Compound, Symmetry, Case, Method, Electronic DOS in a window of about ±0.4 eV centered on the Fermi energy [states/eV per atom]
Hf1 P6 Zr5, No. 12, "W_Zr (site 3 of 3), 1 in 15", AM05, 0.518